{"formula": "FePdSe4", "sg": "R-3", "xc": "HISS", "remark": "doubtful: it includes the strain energy of another functional's geometry", "energy relative to the P21/c order [meV/atom]": -22.46}
{"formula": "CaMgO4", "sg": "P21/c", "case": "P-1 order with 67% unlike pairs", "xc": "GGA-PBEsol", "energy relative to the P21/c order [meV/atom]": -0.007}